Computed values

Compound; Space group; Theory; Remark; ΔH_f [eV/atom]
TaCrP; P-62m; rSCAN; doubtful: it includes the strain energy of another functional's geometry; -0.65
Ni₂CuAl₄; R-3m; DFT (PBEsol); -; -0.48
NiI3; R-3; SevenNet-0 (machine-learned potential); doubtful: it includes the strain energy of another functional's geometry; -0.26
WPt₅Zn₄; P4/mmm; r2SCAN+rVV10; -; -0.53
Au₄SnSiSb₂; Imma; DFT (PBEsol); -; -0.03
Sc3RhNi2Ge3; Amm2; LAK; doubtful: it includes the strain energy of another functional's geometry; -0.80
Ag₂B₂SSe₃; P1; r2SCAN meta-GGA; -; -0.18
TaVSe₅; Pmn2₁; vdW-DF3-opt2; doubtful: it includes the strain energy of another functional's geometry; -0.33
La₂Au₆Al; P-3m1; WC; doubtful: it includes the strain energy of another functional's geometry; -0.66
Si2CGe; C2/m; r2SCAN-L; doubtful: it includes the strain energy of another functional's geometry; 0.39
Co₂PtNi₈; C2/m; vdW-DF-C09; doubtful: it includes the strain energy of another functional's geometry; -0.02
CoIrRu₁₆; C2/m; DFT (PBEsol); -; 0.10